DFT results

When the C interstitial near the SiO₂/4H-SiC(11̄00) interface (a-SiO₂, distance to interface 2 = 5.1 Å, q = +2: bonds to 1 O + 1 Si, q = -2: bonds to 1 O + 2 Si) is calculated with HSE06 (remark: one site in one model; one charge is only metastable; includes a wider rearrangement of the stack; its depth differs with its charge; this method missed its lab check; includes rebonding), the fixed-geometry -1 → 0 level above the valence-band edge of 4H-SiC is 1.42 eV, the reorganisation energy released in charge state 0 after vertical charge transition from -1 is 2.21 eV and the mass-weighted displacement ΔQ between charge states 0 and -1 is 15.7 amu^½ Å.